| formula | space group | functional | remark | result |
|---|---|---|---|---|
| AgPbSb | F-43m, #216 | DFT-PBEsol | - | arithmetic mean of the Voigt and Reuss shear moduli 17.14 GPa; Young's modulus E in the Hill approximation 47.19 GPa; elastic stiffness coefficient c11 100.9 GPa; elastic stiffness coefficient c12 45.21 GPa; elastic stiffness coefficient c44 12.25 GPa; νH 0.377 |
| Sc3Ag2Zn | P4/mmm, #123 | MACE-MPA-0 (machine-learned potential) | - | arithmetic mean of the Voigt and Reuss shear moduli 34.26 GPa; Young's modulus E in the Hill approximation 88.05 GPa; elastic stiffness coefficient c11 92.23 GPa; elastic stiffness coefficient c12 54.15 GPa; elastic stiffness coefficient c13 56.05 GPa; elastic stiffness coefficient c33 98.51 GPa |
| Zr2PtSi2 | P4/mbm, #127 | PET-OMat-S (machine-learned potential) | - | arithmetic mean of the Voigt and Reuss shear moduli 79.80 GPa; Young's modulus E in the Hill approximation 204.8 GPa; elastic stiffness coefficient c11 244.7 GPa; elastic stiffness coefficient c12 94.20 GPa; elastic stiffness coefficient c13 131.3 GPa; elastic stiffness coefficient c33 213.0 GPa |
| Sc3Pd2Ga3Si | P-62m, #189 | DFT-HSE06 | - | arithmetic mean of the Voigt and Reuss shear moduli 57.18 GPa; Young's modulus E in the Hill approximation 146.0 GPa; elastic stiffness coefficient c11 200.5 GPa; elastic stiffness coefficient c12 70.45 GPa; elastic stiffness coefficient c13 73.61 GPa; elastic stiffness coefficient c33 151.3 GPa |
| Ga6NP4As | R3, #146 | GFN1-xTB (tight binding) | - | arithmetic mean of the Voigt and Reuss shear moduli 37.65 GPa; Young's modulus E in the Hill approximation 95.42 GPa; elastic stiffness coefficient c11 123.9 GPa; elastic stiffness coefficient c12 47.62 GPa; elastic stiffness coefficient c13 32.26 GPa; elastic stiffness coefficient c33 143.2 GPa |
| MgAlSiN3 | P2_1, #4 | PET-MAD-S 1.6 (machine-learned potential) | - | arithmetic mean of the Voigt and Reuss shear moduli 116.0 GPa; Young's modulus E in the Hill approximation 285.6 GPa; νH 0.231; longitudinal wave speed cL in a polycrystal 10.21 km s⁻¹; transverse sound velocity vt of the polycrystalline aggregate 6.036 km s⁻¹; elastic Debye temperature θD 907.6 K |
| Cd2SnPbAs4 | I-42m | PET-MAD-S 1.6 (machine-learned potential) | - | arithmetic mean of the Voigt and Reuss shear moduli 21.61 GPa; Young's modulus E in the Hill approximation 57.01 GPa; elastic stiffness coefficient c11 70.28 GPa; elastic stiffness coefficient c12 44.32 GPa; elastic stiffness coefficient c13 43.01 GPa; elastic stiffness coefficient c33 70.44 GPa |
| ZrFe4Pd | F-43m, #216 | MACE-MPA-0 (machine-learned potential) | - | arithmetic mean of the Voigt and Reuss shear moduli 83.92 GPa; Young's modulus E in the Hill approximation 219.6 GPa; elastic stiffness coefficient c11 290.0 GPa; elastic stiffness coefficient c12 142.0 GPa; elastic stiffness coefficient c44 91.25 GPa; νH 0.309 |
| HfFeIrAl | F-43m | DFT-PBEsol | - | arithmetic mean of the Voigt and Reuss shear moduli 116.7 GPa; Young's modulus E in the Hill approximation 296.9 GPa; elastic stiffness coefficient c11 368.1 GPa; elastic stiffness coefficient c12 141.7 GPa; elastic stiffness coefficient c44 119.1 GPa; νH 0.272 |
| Ba3S2Te | P-3m1, #164 | PET-OMAD-S+D3(BJ) (machine-learned potential) | - | arithmetic mean of the Voigt and Reuss shear moduli 23.76 GPa; Young's modulus E in the Hill approximation 60.26 GPa; elastic stiffness coefficient c11 73.24 GPa; elastic stiffness coefficient c12 24.39 GPa; elastic stiffness coefficient c13 33.38 GPa; elastic stiffness coefficient c33 61.21 GPa |
| WMo2Cr | F-43m, #216 | BEEF-vdW | - | arithmetic mean of the Voigt and Reuss shear moduli 121.0 GPa; Young's modulus E in the Hill approximation 314.5 GPa; elastic stiffness coefficient c11 465.0 GPa; elastic stiffness coefficient c12 160.4 GPa; elastic stiffness coefficient c44 103.7 GPa; νH 0.300 |
| CaLa2GeO | P4/mmm, #123 | SevenNet-l3i5 (machine-learned potential) | - | arithmetic mean of the Voigt and Reuss shear moduli 24.13 GPa; Young's modulus E in the Hill approximation 63.84 GPa; elastic stiffness coefficient c11 94.04 GPa; elastic stiffness coefficient c12 41.80 GPa; elastic stiffness coefficient c13 40.89 GPa; elastic stiffness coefficient c33 105.9 GPa |
| CdMg4S2Se3 | Imm2, #44 | DFT-PBEsol | - | arithmetic mean of the Voigt and Reuss shear moduli 15.93 GPa; Young's modulus E in the Hill approximation 43.36 GPa; νH 0.361; longitudinal wave speed cL in a polycrystal 4.652 km s⁻¹; transverse sound velocity vt of the polycrystalline aggregate 2.168 km s⁻¹ |
| La2Ag3Ga | Cm, #8 | PET-OMat-S (machine-learned potential) | - | arithmetic mean of the Voigt and Reuss shear moduli 18.09 GPa; Young's modulus E in the Hill approximation 48.90 GPa; νH 0.351; longitudinal wave speed cL in a polycrystal 3.213 km s⁻¹; transverse sound velocity vt of the polycrystalline aggregate 1.538 km s⁻¹; elastic Debye temperature θD 177.8 K |
| Ba2La2O2SeS2 | C2/m | DFT-HSE06 | - | arithmetic mean of the Voigt and Reuss shear moduli 19.92 GPa; Young's modulus E in the Hill approximation 50.85 GPa; highest Gamma-point phonon wavenumber of the calculated cell 521.8 cm⁻¹; alloy formation enthalpy from the C2/m parent compounds Ba2La2O2S3 and Ba2La2O2Se3 17.63 meV/atom; νH 0.276; longitudinal wave speed cL in a polycrystal 3.617 km s⁻¹ |
| CuNbVO6 | P1, #1 | DFT-PBEsol | - | arithmetic mean of the Voigt and Reuss shear moduli 22.34 GPa; Young's modulus E in the Hill approximation 53.56 GPa; highest Gamma-point phonon wavenumber of the calculated cell 922.0 cm⁻¹; highest spin moment of any atom 0.574 Bohr magnetons; νH 0.199; longitudinal wave speed cL in a polycrystal 3.754 km s⁻¹ |
| HfZrAg2 | P4mm | MACE-MPA-0 (machine-learned potential) | doubtful: it relaxed to a cell whose proportions differ from the given one's by over 8% | arithmetic mean of the Voigt and Reuss shear moduli 38.78 GPa; Young's modulus E in the Hill approximation 103.3 GPa; elastic stiffness coefficient c11 171.9 GPa; elastic stiffness coefficient c12 106.1 GPa; elastic stiffness coefficient c13 101.2 GPa; elastic stiffness coefficient c33 91.61 GPa |
| magnesium cyanamide | C2/m, #12 | DFT-PBEsol | - | arithmetic mean of the Voigt and Reuss shear moduli 25.62 GPa; Young's modulus E in the Hill approximation 71.03 GPa; νH 0.386; longitudinal wave speed cL in a polycrystal 7.480 km s⁻¹; transverse sound velocity vt of the polycrystalline aggregate 3.222 km s⁻¹; elastic Debye temperature θD 490.0 K |
| La2Ag2SiZn | P3m1, #156 | PET-OMat-S (machine-learned potential) | - | arithmetic mean of the Voigt and Reuss shear moduli 19.00 GPa; Young's modulus E in the Hill approximation 51.75 GPa; elastic stiffness coefficient c11 109.7 GPa; elastic stiffness coefficient c12 59.46 GPa; elastic stiffness coefficient c13 46.57 GPa; elastic stiffness coefficient c33 65.34 GPa |
| Pb4SiGe5 | Cm | PET-OMat-S (machine-learned potential) | - | arithmetic mean of the Voigt and Reuss shear moduli 19.11 GPa; Young's modulus E in the Hill approximation 49.46 GPa; νH 0.294; longitudinal wave speed cL in a polycrystal 3.131 km s⁻¹; transverse sound velocity vt of the polycrystalline aggregate 1.691 km s⁻¹; elastic Debye temperature θD 180.2 K |
| calcium hydride | Fm-3m, #225 | DFT-r2SCAN | - | arithmetic mean of the Voigt and Reuss shear moduli 34.20 GPa; Young's modulus E in the Hill approximation 82.16 GPa; elastic stiffness coefficient c11 99.37 GPa; elastic stiffness coefficient c12 19.02 GPa; elastic stiffness coefficient c44 30.71 GPa; highest Gamma-point phonon wavenumber of the calculated cell 1129 cm⁻¹ |
| WSnS2Te2 | C2 | PET-OMat-S (machine-learned potential) | - | arithmetic mean of the Voigt and Reuss shear moduli 3.45 GPa; Young's modulus E in the Hill approximation 8.69 GPa; νH 0.259; longitudinal wave speed cL in a polycrystal 1.567 km s⁻¹; transverse sound velocity vt of the polycrystalline aggregate 0.894 km s⁻¹; elastic Debye temperature θD 86.58 K |
| HgCdSSe | Pmm2, #25 | DFT-PBEsol | - | arithmetic mean of the Voigt and Reuss shear moduli 15.23 GPa; Young's modulus E in the Hill approximation 41.90 GPa; νH 0.375; longitudinal wave speed cL in a polycrystal 3.412 km s⁻¹; transverse sound velocity vt of the polycrystalline aggregate 1.524 km s⁻¹; elastic Debye temperature θD 171.0 K |
| Ag4CuAl5 | P4/mmm, #123 | PET-OMat-S (machine-learned potential) | - | arithmetic mean of the Voigt and Reuss shear moduli 14.31 GPa; Young's modulus E in the Hill approximation 40.82 GPa; elastic stiffness coefficient c11 128.3 GPa; elastic stiffness coefficient c12 88.38 GPa; elastic stiffness coefficient c13 68.29 GPa; elastic stiffness coefficient c33 125.1 GPa |
| Ca2N2Cl | C2/c, #15 | PET-OMAD-S (machine-learned potential) | - | arithmetic mean of the Voigt and Reuss shear moduli 24.65 GPa; Young's modulus E in the Hill approximation 63.80 GPa; νH 0.294; longitudinal wave speed cL in a polycrystal 5.405 km s⁻¹; transverse sound velocity vt of the polycrystalline aggregate 2.919 km s⁻¹; elastic Debye temperature θD 381.1 K |
| ZnAsI | Cmcm, #63 | rVV10 | - | arithmetic mean of the Voigt and Reuss shear moduli 12.91 GPa; Young's modulus E in the Hill approximation 33.36 GPa; νH 0.292 |
| WMoIrRu | Pmmm, #47 | PET-OMat-S (machine-learned potential) | - | arithmetic mean of the Voigt and Reuss shear moduli 144.3 GPa; Young's modulus E in the Hill approximation 373.9 GPa; νH 0.295; longitudinal wave speed cL in a polycrystal 5.596 km s⁻¹; transverse sound velocity vt of the polycrystalline aggregate 3.016 km s⁻¹; elastic Debye temperature θD 406.5 K |
| Mg4Au4GaHg3 | P-43m | MACE-MPA-0 (machine-learned potential) | - | arithmetic mean of the Voigt and Reuss shear moduli 4.55 GPa; Young's modulus E in the Hill approximation 13.27 GPa; elastic stiffness coefficient c11 57.96 GPa; elastic stiffness coefficient c12 48.69 GPa; elastic stiffness coefficient c44 4.50 GPa; νH 0.457 |
| Pt8Pd2ZnHg | I4/mmm, #139 | MACE-MPA-0 (machine-learned potential) | - | arithmetic mean of the Voigt and Reuss shear moduli 54.67 GPa; Young's modulus E in the Hill approximation 150.5 GPa; elastic stiffness coefficient c11 247.7 GPa; elastic stiffness coefficient c12 178.0 GPa; elastic stiffness coefficient c13 180.6 GPa; elastic stiffness coefficient c33 257.2 GPa |
| Hg4Se3Te | Pmm2 | PET-OMat-S (machine-learned potential) | - | arithmetic mean of the Voigt and Reuss shear moduli 14.30 GPa; Young's modulus E in the Hill approximation 38.28 GPa; νH 0.339; longitudinal wave speed cL in a polycrystal 2.795 km s⁻¹; transverse sound velocity vt of the polycrystalline aggregate 1.381 km s⁻¹; elastic Debye temperature θD 144.9 K |
| NbMoN | P4/nmm, #129 | MACE-MPA-0 (machine-learned potential) | - | arithmetic mean of the Voigt and Reuss shear moduli 97.64 GPa; Young's modulus E in the Hill approximation 262.0 GPa; elastic stiffness coefficient c11 401.4 GPa; elastic stiffness coefficient c12 252.1 GPa; elastic stiffness coefficient c13 184.7 GPa; elastic stiffness coefficient c33 438.0 GPa |
| Pb2AlNbO6 | I4/m, #87 | Hartree-Fock | - | arithmetic mean of the Voigt and Reuss shear moduli 101.7 GPa; Young's modulus E in the Hill approximation 260.2 GPa; νH 0.279; longitudinal wave speed cL in a polycrystal 6.217 km s⁻¹; transverse sound velocity vt of the polycrystalline aggregate 3.439 km s⁻¹ |